First-principles data

Within optB86b-vdW, P incorporated on the As sublattice (PAs) in Ni2CaSiAs in I4mm (site fraction 1/5) is found to have a density of states within about 0.4 eV of the Fermi level of 0.608 states/eV per atom.